Cu2PdPt2O5 [Cccm, no. 66] by r2SCAN -> formation energy -0.6 eV/atom
BaCa8Ga9Ta3Si6O42 [C2, no. 5] by r²SCANh -> formation energy -2.9 eV/atom